{"compound": "K2MnPt9Si5", "space_group": "C2", "method": "PBEsol", "bulk modulus [GPa]": 116}
{"compound": "Sr4GeTe2", "space_group": "I-42d", "method": "r2SCAN+rVV10", "volume [Å³/atom]": 33.9}
{"compound": "NiS2O7", "space_group": "P21", "method": "r2SCAN+U", "largest atomic moment [μB]": 1.75, "magnetisation [T]": 0.00, "lead of parallel spins over the best other order [meV per magnetic atom]": -4}
{"compound": "K2CuVTe4", "space_group": "Fddd", "system": "(001) surface", "method": "r2SCAN+rVV10", "ionization energy [eV]": 4.24}
{"compound": "K₂MgSiO₄", "space_group": "Pca2₁, No. 29", "method": "r²SCAN", "bulk modulus [GPa]": 65}
{"compound": "Cu₂FeInSe₄", "space_group": "I4̄2m, No. 121", "method": "r2SCAN+rVV10", "net moment [μB/atom]": 0.00}
{"compound": "W₂FeB₂", "space_group": "Immm, No. 71", "method": "r²SCAN", "volume [Å³/atom]": 10.3}
{"compound": "TbCu2Si2", "space_group": "I4/mmm", "system": "(101) surface", "method": "r²SCAN", "work function [eV]": 3.15}
{"compound": "Co₂BeSi", "space_group": "Fm3̄m, No. 225", "method": "r²SCAN", "largest atomic moment [μB]": 0.39, "magnetisation [T]": 0.00, "size of the spin polarisation at Fermi level [%]": 0.00, "lead of parallel spins over the best other order [meV per magnetic atom]": -10}
{"compound": "Co15IrPt56", "space_group": "Cm", "system": "(001) surface, slab: large", "method": "RPBE", "adsorption energy of H2O by RPBE [eV]": -0.19, "adsorption energy of NH3 by RPBE [eV]": -0.91, "adsorption energy of H2O less that of NH3 by RPBE [eV]": 0.73}
{"compound": "Be₂SiS₂Br₄", "space_group": "Ibam, No. 72", "system": "Al(Si)", "method": "r2SCAN+rVV10, against HSE06's band edges", "remark": "relaxed again to a volume 9% smaller than its try's", "defect's deepest level, from the nearer band edge [eV]": 1.03, "defect's acceptor level, above the valence-band top [eV]": 1.03, "defect's classical barrier to capture [eV]": 17.88, "peak energy of the acceptor's emission [eV]": 3.12}
{"compound": "SrAgAsO4", "space_group": "Cmcm", "method": "HSE06", "theoretical least direct gap [eV]": 4.11}